Calculated properties

At the G0W0@ωB97X-D3(BJ)//ωB97X-D3(BJ) level, gaseous GaH2(NEt2) (name: (diethylamido)dihydridogallium) shows a binding energy of occupied level 1 counted down from the HOMO, degenerate levels counted once of 8.4 eV. At the CCSD(T)//ωB97X-D3(BJ) level, the insertion reaction Ta(CH₃)₃Cl₂ + GeH₂ → Ta(GeH₂CH₃)(CH₃)₂Cl₂ in the gas phase (remark: the same calculation in ωB97M-V missed its lab check on transition metals' reaction enthalpies) shows a molar reaction enthalpy Δ_rH at T = 298 K of -175.6 kJ mol⁻¹.